Computed values

V$_4$Ta [I4/m, tetragonal]; r2SCAN+SOC; density of states within about 0.4 eV of the Fermi energy 1.499 states/eV per atom